Calculated properties

Q: What does PET-OMat-S (machine-learned potential) give for tetragonal Zn3Pt12Cr (P4/mmm)?
A: The energy of formation is -0.32 eV per atom.

Q: What does TPSS give for orthorhombic Ta2CaKO6 (Cmmm) (remark: doubtful: it includes the strain energy of another functional's geometry)?
A: The energy of formation is -2.79 eV per atom.

Task: estimate the PET-OMat-S (machine-learned potential) result for trigonal CoLiCs2I6 (P-3m1).
Answer: energy of formation -1.03 eV per atom

Q: What does PBEsol+D3 give for SrCaNI (P-6m2) (P3m1 order with 0% unlike pairs) (remark: doubtful: it includes the strain energy of another functional's geometry)?
A: The energy of formation is -1.61 eV per atom.

Task: estimate the MS2 result for PdSn3P4 (Pc) (remark: doubtful: it includes the strain energy of another functional's geometry).
Answer: energy of formation 0.02 eV per atom

Q: What does DFT-PBEsol give for Mg4NiRhFe2Sb4 (I222)?
A: The energy of formation is -0.29 eV per atom.

Q: What does SevenNet-l3i5 (machine-learned potential) give for Sn4CGe3 (P3m1)?
A: The energy of formation is 0.37 eV per atom.

Q: What does PET-OMat-S (machine-learned potential) give for orthorhombic ordered K2CuP0.5Sb0.5 (Amm2)?
A: The energy of formation is -0.34 eV per atom.

Q: What does PET-OMAD-S (machine-learned potential) give for rhombohedral CdAsP (R3m)?
A: The energy of formation is 0.15 eV per atom.

Task: estimate the PET-OMat-S (machine-learned potential) result for hexagonal Co6ZrGe6 (P6/mmm).
Answer: energy of formation -0.34 eV per atom

Task: estimate the SCAN result for TiWNiSi3 (Amm2) (remark: doubtful: it includes the strain energy of another functional's geometry).
Answer: energy of formation -0.28 eV per atom

Task: estimate the optB86b-vdW result for LiLuNiGe (F-43m).
Answer: energy of formation -0.58 eV per atom

Task: estimate the SevenNet-l3i5 (machine-learned potential) result for AuSbO2 (R-3m).
Answer: energy of formation -0.19 eV per atom

Q: What does MS-B86bl give for orthorhombic PdAg2Sr (Cmcm) (remark: doubtful: it includes the strain energy of another functional's geometry)?
A: The energy of formation is -0.28 eV per atom.

Q: What does DFT-r2SCAN give for hexagonal Sn2Se (P6_3/mmc)?
A: The energy of formation is -0.02 eV per atom.

Q: What does DFT (LDA) give for SrPb3Ti4O12 (Amm2) (remark: doubtful: it includes the strain energy of another functional's geometry)?
A: The energy of formation is -2.91 eV per atom.

Task: estimate the RPA@r2SCAN result for tetragonal Co3RhSc4 (P4/mmm) (remark: doubtful: it includes the strain energy of another functional's geometry).
Answer: energy of formation -0.48 eV per atom

Task: estimate the DFT-r2SCAN result for orthorhombic CoYGeSi (Cmcm).
Answer: energy of formation -0.75 eV per atom

Q: What does DFT-PBEsol give for monoclinic Sc2LuMg3N3O3 (C2/m)?
A: The energy of formation is -2.30 eV per atom.

Task: estimate the WC result for AgPSe2 (R-3m) (remark: doubtful: it includes the strain energy of another functional's geometry).
Answer: energy of formation 0.01 eV per atom

Task: estimate the DFT-r2SCAN result for ZnHfO3 (R-3).
Answer: energy of formation -2.91 eV per atom

Q: What does DFT-PBEsol give for monoclinic CdLi2GeSe3Te (Cm)?
A: The energy of formation is -0.65 eV per atom.

Task: estimate the r2SCAN+rVV10 result for tetragonal PbAgSBr (P4/nmm).
Answer: energy of formation -0.29 eV per atom

Q: What does revTPSS give for tetragonal TiHfSr3O7 (I4mm) (remark: doubtful: it includes the strain energy of another functional's geometry)?
A: The energy of formation is -3.20 eV per atom.

Task: estimate the PET-MAD-S 1.6 (machine-learned potential) result for tetragonal ordered Hf0.5Ti0.5Ga2Al3 (I-42m).
Answer: energy of formation -0.25 eV per atom

Q: What does DFT-r2SCAN give for rhombohedral HgNa4P2 (R-3m)?
A: The energy of formation is -0.47 eV per atom.

Task: estimate the MS-PBEl result for cubic CoGe (cobalt monogermanide) (F-43m) (remark: doubtful: it includes the strain energy of another functional's geometry).
Answer: energy of formation 0.59 eV per atom

Q: What does DFT-HSE06 give for orthorhombic Al3NiPt2 (Ibam) (remark: doubtful: it includes the strain energy of another functional's geometry)?
A: The energy of formation is -0.71 eV per atom.

Task: estimate the DFT-r2SCAN result for tetragonal AlAuZr2 (I4/mmm).
Answer: energy of formation -0.52 eV per atom

Q: What does DFT (LDA) give for trigonal Co5Ge (P-3m1) (remark: doubtful: it includes the strain energy of another functional's geometry)?
A: The energy of formation is 0.03 eV per atom.

Q: What does MACE-MPA-0 (machine-learned potential) give for rhombohedral Zn4Cd3S3Se4 (R3m)?
A: The energy of formation is -0.46 eV per atom.

Q: What does DFT-PBEsol give for tetragonal Al2CoCu (P4/mmm)?
A: The energy of formation is -0.41 eV per atom.